Simulation summary

## Al₆TiW (Cmmm)
EAM (force field) results
remark: doubtful: it relaxed to a cell whose proportions differ from the given one's by over 8%; without LO-TO splitting
highest phonon wavenumber at q = 0 (without LO–TO splitting): 302 cm^-1